DD-r2SCAN run on zinc-blende GaAs in F-43m, Hf on Ga's site, net spin 0 μB at charge +1 and 1 μB at charge 0 (remark: such values missed their lab check) finished: E(q = +1, R_eq of q = 0) − E(q = +1, R_eq of q = +1) = 0.08 eV, Huang–Rhys factor for lattice relaxation after the charge-state change 0 → +1, evaluated in charge state +1 = 3.8, accepting-mode phonon energy ħΩ for charge state +1, along the +1/0 configuration coordinate = 18 meV, E(q = 0, R_eq of q = +1) − E(q = 0, R_eq of q = 0) = 0.07 eV, Huang–Rhys factor for lattice relaxation after the charge-state change +1 → 0, evaluated in charge state 0 = 3.7, accepting-mode phonon energy ħΩ for charge state 0, along the +1/0 configuration coordinate = 18 meV
ωB97M-V/C-PCM//B3LYP-D4 with no outer waters run on complex formation equilibrium [Ga(H2O)6]³⁺ + C3H2O4²⁻ ⇄ [Ga(C3H2O4)(H2O)4]⁺ + 2 H2O in aqueous medium, ligand, in any protonation state: malonate (remark: the same calculation in ωB97M-V/SMD missed its lab check) finished: log10 of the association constant at 25 °C = 38.4
rev-vdW-DF2 run on Ta(CO)4 adsorbed on Si-terminated TaSi2(10-12) (remark: the surface itself rearranges) finished: net atoms-in-molecules (AIM) charge of the adsorbate = -1.41 e, adsorbate-induced work function change, one adsorbate per 1.53 nm² = 0.13 eV, highest-frequency harmonic mode of the adsorbate = 1988 cm-1
rev-vdW-DF2//r2SCAN+rVV10 run on AlCl3 adsorbate on a clean MgO(100) substrate, associative (non-dissociative) adsorption at 0.71 nm⁻² (remark: not checked against measurements) finished: ΔE_ads relative to ½ Al2Cl6(g) = -1.91 eV
RPBE + Boltzmann transport run on δ-dinickel silicide (remark: the same calculation in r2SCAN missed its lab check) finished: a-axis phonon-limited resistivity at 673 K = 44.9 μΩ-cm, phonon-limited electrical resistivity along b at 673 K = 41.2 μΩ-cm, c-axis phonon-limited resistivity at 673 K = 49.5 μΩ-cm, direction-averaged phonon-limited resistivity at 673 K = 44.9 μΩ-cm
r2SCAN-D4//ωB97X-D3(BJ) run on gaseous IrHCl, name: chlorohydridoiridium finished: ΔE_elec (quartet − doublet) = 0.13 eV
optB88-vdW on rev-vdW-DF2 geometries run on bare (111)-oriented Cu2O surface, ordered monolayer of the alcohol C10H5F17O (R-OH → RO* + H*, R = 1H,1H,2H,2H-perfluorodecyl, H* on a surface anion), grafting density 3.23 molecules/nm², 1 per simulation cell (remark: this kind of calculation missed its lab check; such changes were mostly too negative; a non-stoichiometric surface may be more stable; protons moved, so the layer isn't quite the equation's product; includes a rearrangement of the surface) finished: ΔΦ (vacuum level shift, no band bending) = -0.52 eV
harmonic transition-state theory on optB88-vdW//rev-vdW-DF2 run on NH3* dissociation to NH2* + H* on Cl/Mo(110) with 8.9 Cl atoms/nm², periodic surface cell of 1.12 square nanometres (remark: the same calculation in rev-vdW-DF2 missed its lab check on clean surfaces' barriers; the layer rearranges into a higher form than its reference, and a lower one may exist; the barrier may be too high, as the path starts above the reactants' lowest state) finished: log10 k_f(200 °C) in s⁻¹ = -0.5, log10 k_f(300 °C) in s⁻¹ = 1.8, log10 k_f(400 °C) in s⁻¹ = 3.4, base-10 logarithm of the per-site reverse rate constant in s⁻¹ at 300 °C and unit coverages = 2.7
r2SCAN+rVV10 run on HNEtMe adsorbed on bare NiSi(010), in the setting Pnma, whose b is the shortest axis, coverage 0.89 per nm², intact (remark: the thin slab distorts; the surface is metastable, as it has a lower form) finished: net QTAIM charge of the adsorbate = -0.06 e, change in work function on adsorption (ΔΦ) = -1.14 eV
r2SCAN run on amorphous In-Ga-Zn-O (In:Ga:Zn = 1:3:2), Zn atom (bonded to 5 O; to 4 O without the defect; 3.62 Å from the defect) at an O vacancy holding one H (charge -1; as H on metal; the missing O was bonded to 3 Ga and 1 Zn; nearest metals Ga at 2.0 Å, Ga at 2.2 Å, Ga at 2.4 Å, Zn at 2.4 Å and Ga at 3.0 Å) (remark: such values missed their lab check; a learned potential made the glass; it may ionize in a larger cell; metals trap two of the electrons, and in HSE06 such forms are almost never as stable as charge +1; includes a lasting rearrangement of the glass) finished: zinc-67 quadrupolar coupling C_Q = -22.3 MHz, η (EFG) = 0.44
HSE06 run on Si vacancy with added 2 H near the interface of SiO2 on the polar faces of 4H-SiC, 3.2 Å inside 4H-SiC from interface 1, SiO2/4H-SiC on the (0001) Si face (remark: one site in one model; not checked against measurements) finished: binding energy of 2 H relative to free atoms (positive = bound), in charge state -1 before and after = 8.41 eV, binding energy of 2 H relative to free atoms (positive = bound), in charge state -2 before and after = 8.49 eV, binding energy (positive if bound) relative to 2 free H atoms (Fermi level at the CBM of 4H-SiC) = 8.11 eV
HSE06-D3(BJ)//r2SCAN+rVV10 run on amorphous SiO2 with 4.1 OH/nm², reaction O-[C5H13O2Si]* + MoF6 → O-MoF5* + [C5H13O2Si]F at a full inhibitor layer of trimethoxy(propyl)silane (bound by Si(nPr)(OMe)3 + H* → SiC5H13O2* + CH4O; 2.8 per nm²), less one molecule per cell,, 1.45 nm² periodic slab model (remark: not checked against measurements; from a constrained structure, not a true saddle; one patch of a glass that a learned potential made; the slab has a lower form) finished: energy of the transition state with respect to the separated reactants = 1.48 eV, activation barrier from the adsorbed state = 2.02 eV